Calculated properties

Within DFT-r2SCAN, YB$_{6}$ [Pm$\bar{3}$m, No. 221] is found to have a density of electronic states g(E) within roughly 0.2 eV on either side of the Fermi level of 0.117 states/eV per atom.

A sheet of WMo2S3Se3 [Cm] (1 layer) was studied in HSE06@PBE, where its calculated smallest valence-to-conduction band gap at the same k-point equals 2.223 eV.

the (100) InGaAlAs$_{3}$ surface [Imm2, No. 44] (4.1 Å slab) was studied in HSE06@PBE, where its calculated smallest valence-to-conduction band gap at the same k-point equals 2.139 eV.

the (11$\bar{2}$0) Li$_{2}$NbBiO$_{6}$ surface [R$\bar{3}$, No. 148] (10.5 Å slab) was studied in HSE06@PBE, where its calculated smallest valence-to-conduction band gap at the same k-point equals 2.331 eV.

Within DFT-PBEsol, V2AlGaO6 [R3] is found to have an average volume per atom of 9.5 A^3/atom.

Within HSE06@PBE, the (10$\bar{1}$0) wurtzite CdS surface (3.6 Å slab) is found to have a calculated smallest valence-to-conduction band gap at the same k-point of 2.892 eV. Experimentally, bulk CdS (wurtzite, P63mc) has a band gap of 2.45 eV.

Within PET-OMat-S+D3(BJ) (machine-learned potential), a tin dopant on an antimony site (Sn_Sb) (3-fold site) in Sb₂SSeTe [R3m, no. 160] (1 in 14) is found to have a substitution energy of -0.44 eV.

Within PBE0@PBE, zincite (ZnO) is found to have a calculated bandgap energy of 3.20 eV. Experimentally, it has a band gap of 3.2 eV (300 K).

Within DFT-HSE06, ordered Mg$_{0.5}$Zn$_{0.5}$S [P$\bar{4}$m2, No. 115] is found to have a calculated bandgap energy of 3.71 eV.

A N-for-O substitution (N$_{\mathrm{O}}$) (4-fold site) in M'-YTaO$_{4}$ [P2/c, No. 13] (substitution level 1/16) was studied in SevenNet-0 (machine-learned potential), where its substitution energy equals 4.94 eV.

Neutral antisite Bi on the Te sublattice (Bi$_{\mathrm{Te}}$) (next to 1 Bi and 2 Sb) in a sheet of BiSbTe$_{3}$ (simulation box of 20 atoms) was studied in DFT-PBE, where its thickness excluding van der Waals radii equals 7.657 Å, its average nearest-neighbor outward relaxation at the defect site equals -0.064 Å and its largest host-atom relaxation distance equals 0.135 Å.

Within DFT-r2SCAN, the (11-20) surface of CoCuSi4 [R-3m] (5.8 Å film) (remark: doubtful: it includes the strain energy of another functional's geometry) is found to have a surface energy per unit area of 1.43 J/m^2.

LaYCl$_{6}$ [P$\bar{6}$, No. 174] was studied in DFT-PBE (remark: doubtful), where its hole effective mass m$_{h}$* harmonically averaged over directions equals 1.802 m0.

A neutral Al vacancy in InGa2AlO6 [R3] (40-atom cell) was studied in AM05, where its M$_{tot}$ per cell equals 2.999 μ_B and its largest local spin magnetic moment μ$_{spin}$ equals 0.403 μ_B.

Within DFT-PBEsol, rutile RhO$_{2}$ is found to have a density of electronic states g(E) within roughly 0.2 eV on either side of the Fermi level of 0.606 states/eV per atom.

Within PET-MAD-S 1.6 (machine-learned potential), Ta$_{2}$VC$_{3}$ [Immm, No. 71] is found to have a min. optical phonon freq. at Γ (imag. as negative) of 95.26 cm-1.